First-principles data

## C4 Hf1 Nb2 Ta1 (Pmmm), on the lattice of TiNb2TaC4
DFT-HSE06 results
computed band gap: 0.00 eV

## zinc-blende CdTe, -1% biaxial strain in the (110) plane
DFT-PBEsol results
lowest optical phonon at the zone centre (negative if imaginary): 143.2 cm⁻¹
mean lattice thermal conductivity at 300 K: 6.182 W/(m K)
mean lattice thermal conductivity at 300 K with a single isotope of each element: 6.340 W/(m K)
measured: unstrained CdTe (F-43m): thermal conductivity = 6.28 W/(m K) (lattice part)

## NiAl2 (Fm-3m)
DFT-HSE06 results
remark: doubtful
density of states within about 0.4 eV of the Fermi level: 0.299 states/eV per atom

## Ge2 Ir3 Pd3 Si1 (Amm2)
WC results
remark: doubtful: it includes the strain energy of another functional's geometry
formation energy: -0.33 eV/atom